Formula, Space group, System, Method, Remark, ΔE_f [eV]
Ca2LaAlN, P4/mmm, "neutral Ca vacancy, 30-atom cell, from the pure elements", TM, doubtful: it includes the strain energy of another functional's geometry, 2.55
Ti4Ir3, P63/m, "neutral C interstitial, 28-atom cell, Ti-rich", HSE06, doubtful: it includes the strain energy of another functional's geometry, -1.08
HfNi4P2, P42/mnm, "neutral P vacancy, pure-element reservoirs, 28-atom supercell", AM05, doubtful: it includes the strain energy of another functional's geometry, 3.79
Ti4Nb4Si5Ge3, Pm, "neutral Nb vacancy (next to 4 Ge, 2 Nb, 4 Si and 2 Ti), pure-element reservoirs, 32-atom supercell", HSE06, doubtful: it includes the strain energy of another functional's geometry, 2.08
MoVS3Se, Pmm2, "neutral V vacancy (next to 2 S and 4 Se), 24-atom cell, from the pure elements", HSE06+D3(BJ), doubtful: it includes the strain energy of another functional's geometry, 5.80
HfZr3S6Se2, P1, "neutral Li interstitial, 24-atom cell, from the pure elements", rVV10, doubtful: it relaxed to a cell whose proportions differ from the given one's by over 8%, -1.77
Sn3GeSSe7, P3m1, "neutral Sn vacancy (site 1 of 3), pure-element reservoirs, 48-atom supercell", optB88-vdW, doubtful: it includes the strain energy of another functional's geometry, 2.22
La2Cu2Ga, C2/m, "neutral Ga-on-Cu antisite, 35-atom cell, from the pure elements", WC, doubtful: it includes the strain energy of another functional's geometry, -0.73
Cd3Hg4ZnTe8, Pm, "neutral Cd vacancy (site 2 of 3), pure-element reservoirs, 32-atom supercell", r2SCAN+SOC, doubtful: it includes the strain energy of another functional's geometry, 2.25
Y2IrNi, P4/mmm, "neutral Ir-on-Y antisite, pure-element reservoirs, 32-atom supercell", r2SCAN, -, 2.58
CaPdNi2, R-3m, "neutral Pd vacancy (6-fold site), pure-element reservoirs, 36-atom supercell", PBEsol, -, 2.34
TaRhCoZn, F-43m, "neutral Zn vacancy, pure-element reservoirs, 32-atom supercell", PBEsol, -, 1.99
ScGa2Al3N6, P3m1, "neutral Ga-on-Al antisite (site 1 of 3), pure-element reservoirs, 36-atom supercell", r2SCAN, -, 1.90
Li3HTeO4, P21/m, "neutral O vacancy (next to 1 H), pure-element reservoirs, 36-atom supercell", SevenNet-0+D3(BJ) (machine-learned potential), -, 4.33
HfTiIr4Zn2, P4/mmm, "neutral Zn vacancy (site 1 of 2), pure-element reservoirs, 32-atom supercell", r2SCAN+SOC, doubtful: it includes the strain energy of another functional's geometry, 2.23
GaAl3As2Sb2, P-4m2, "neutral Ga interstitial, pure-element reservoirs, 32-atom supercell", MACE-MPA-0+D3(BJ) (machine-learned potential), -, 1.34